DFT results

Crystal, Case, Theory, Remark, Result
SiO2/4H-SiC structure with polar interfaces, C atom (bonded to 1 N at 1.58 Å and 3 Si at 1.90 to 2.04 Å; bonded to the added N; 1.3 Å into the 4H-SiC from the interface at the Si face (0001) of 4H-SiC) at a Si dangling bond (backed by three C) with N in place of the Si (charge 0; 1.1 Å into the 4H-SiC from the interface at the Si face (0001) of 4H-SiC) in a stack, HSE06 ΔSCF, atoms' shifts narrowly missed their lab check; one small model of the interface, C 1s BE shift (reference: mean peak position inside defect-free 4H-SiC) 1.51 eV
"Si3N4 (amorphous, 4.3 NH2 + 4.3 NH per nm²)", "C atom (in C4H8O; bonded to 2 H and 2 C; one of 2 alike) of reacted butanal (inserted into a surface Si-N bond), surface coverage 0.86 nm⁻²", PBEsol ΔSCF on r2SCAN+rVV10 geometries, "not checked against measurements; one small patch, and a learned potential made the glass; the surface is metastable, as it has a lower form; other products may be lower", "core-level C 1s binding-energy shift (relative to C bonded to 2 H and 2 C in gaseous butanal, a mean over 2 such atoms) -1.93 eV"
α-cristobalite SiO2(101) with 4.9 F per nm², "C atom (bonded to 3 H and C; C-C 1.53 Å; one of 3 alike) of intact adsorbed Hf(NEtMe)4, coverage 0.61 per nm²", r2SCAN ΔSCF on r2SCAN+rVV10 geometries, not checked against measurements, C 1s core-level shift (CLS) relative to the C atom with 3 H and one C as nearest neighbors in the free Hf(NEtMe)4 molecule 0.52 eV; ground-state (initial-state) contribution to the C 1s CLS relative to C bonded to 3 H and C in gas-phase Hf(NEtMe)4 0.99 eV; final-state relaxation contribution to the C 1s BE shift with respect to the C atom bonded to 3 H and C in the gas-phase tetrakis(ethylmethylamido)hafnium molecule -0.47 eV
"hydroxylated α-Al2O3(0001), with 15.3 bridging OH per nm²", "C atom (in a molecule with no bond to the surface; bonded to H, 2 C and Ru; one of 5 alike) of intact adsorbed (2,4-dimethylpentadienyl)(ethylcyclopentadienyl)ruthenium, coverage 0.73 per nm²", HSE06 ΔSCF on r2SCAN+rVV10 geometries, not checked against measurements, "core-level C 1s binding-energy shift (relative to C bonded to H, 2 C and Ru in gaseous Ru(EtCp)(dmpd), a mean over 5 such atoms) -0.88 eV"
am-InGaZnO4 with a surface OH concentration of 6.9 per nm², "C atom (in CH3Ga; bonded to 3 H and Ga) of the adsorbed product of the step O-H* + O-GaMe2* → (O)2GaMe* + CH4 (earlier: GaMe3 binds at O-H and loses Me as CH4), surface coverage 0.86 nm⁻²", PBEsol ΔSCF on r2SCAN+rVV10 geometries, "not checked against measurements; one small patch, and a learned potential made the glass; the surface is metastable, as it has a lower form; the product may have lower forms", chemical shift ΔE_b of the C 1s core level relative to C with 3 H and one Ga as bonded neighbours in an isolated Ga(CH3)3 molecule -0.95 eV
(-111)-oriented monoclinic HfO2 after surface hydroxylation (2.3 × 10¹⁴ terminal and 2.3 × 10¹⁴ bridging OH groups/cm²), "C atom (in C16H40N4Ta; bonded to 3 H and C; one of 9 alike) of reacted Ta(NtBu)(NEt2)3 (turned into C16H40N4Ta (with H from the slab, on O)), surface coverage 0.57 nm⁻²", r2SCAN ΔSCF on r2SCAN+rVV10 geometries, not checked against measurements; other products may be lower, "core-level C 1s binding-energy shift (relative to C bonded to 3 H and C in gaseous Ta(NtBu)(NEt2)3, a mean over 9 such atoms) -0.08 eV; initial-state part of the C 1s shift (relative to C bonded to 3 H and C in gaseous Ta(NtBu)(NEt2)3, a mean over 9 such atoms) 0.56 eV; final-state (screening) part of the C 1s shift (relative to C bonded to 3 H and C in gaseous Ta(NtBu)(NEt2)3, a mean over 9 such atoms) -0.64 eV"
hydroxylated (-111) face of monoclinic-phase ZrO2 bearing 4.5 bridging OH groups per square nanometer, "C atom (bonded to 3 C and Pt) of intact adsorbed Pt(MeCp)Me3, surface coverage 0.75 nm⁻²", HSE06 ΔSCF on r2SCAN+rVV10 geometries, not checked against measurements, core-level C 1s binding-energy shift (relative to C bonded to 3 C and Pt in gaseous Pt(MeCp)Me3) -0.77 eV
4H-silicon carbide, "O-Sc pair (O_i–Sc_Si), 4H polytype, charge -1, on the Si site with 4 C at 1.88 to 1.89 Å and the C site with 4 Si at 1.89 Å, atom: C with 1 O at 1.41 Å, 2 Si at 1.79 Å and 1 Sc at 2.16 Å, 1.4 Å from the defect", HSE06 ΔSCF on r2SCAN geometries, such values missed their lab check, C 1s core-level shift relative to the same site in the perfect crystal -0.24 eV; C 1s core-level shift with respect to the site-averaged pristine bulk value -0.21 eV